formula & space group & functional & remark & ΔE$_{f}$ [eV per atom] \\
\hline
monoclinic Hf$_{2}$WS$_{2}$Se$_{4}$ & Cm, No. 8 & rev-vdW-DF2 & - & -1.1 \\
B5NAs4 & R3m & r2SCAN meta-GGA & - & 0.0 \\
Zr3NiGa2Al3 & P-62m & r2SCAN meta-GGA & - & -0.7 \\
trigonal Sc$_{2}$Zn$_{2}$O$_{5}$ & P$\bar{3}$m1, No. 164 & DFT-LDA & - & -2.8 \\
tetragonal V$_{5}$MoFe$_{4}$ & P4/mmm, No. 123 & rVV10 & - & -0.1 \\
orthorhombic LiNi$_{2}$ & Imma, No. 74 & r2SCAN meta-GGA & - & 0.1 \\
orthorhombic In$_{4}$AlPSb$_{4}$ & Imm2, No. 44 & r2SCAN meta-GGA & - & -0.3 \\
hexagonal La$_{6}$CoSn$_{2}$ & P$\bar{6}$2m, No. 189 & r2SCAN+rVV10 & - & -0.5 \\
orthorhombic Hf$_{2}$Pt$_{3}$Ru$_{3}$ & Pmmm, No. 47 & MACE-MPA-0 (machine-learned potential) & - & -0.7 \\
monoclinic Y$_{4}$Te$_{3}$S$_{4}$ & C2/m, No. 12 & DFT-LDA & doubtful: it includes the strain energy of another functional's geometry & -1.8 \\
In5Ga3Te8 & P3m1 & r2SCAN+D3(BJ) & - & -0.4 \\
trigonal MgPbZnSe$_{3}$ & P3m1, No. 156 & TM & doubtful: the cell isn't fully relaxed & -0.7 \\
Ca2Li4Zn3Ga & P-4m2 & DFT-LDA & doubtful: it includes the strain energy of another functional's geometry & -0.1 \\
Fe4GaGe3 & R3 & GGA-PBEsol & - & -0.2 \\
orthorhombic VNiSi & Pnma, No. 62 & GGA-PBEsol & - & -0.6 \\
triclinic HgGa$_{2}$Te$_{2}$Se$_{2}$ & P1, No. 1 & r2SCAN meta-GGA & - & -0.5 \\